Computed values

Calculations on HfTa3Si2 (space group Fmm2) with r²SCAN yield a formation energy from the elements of -0.64 eV per atom.
With r²SCAN, we obtain for YPd2Ga (space group Pnma) a formation energy from the elements of -0.92 eV per atom.